## In3Zn2, thin (100)-oriented layer, about 11 Å thick, with Mg for the outermost In
r2SCAN meta-GGA results
remark: doubtful
work function Φ: 3.92 eV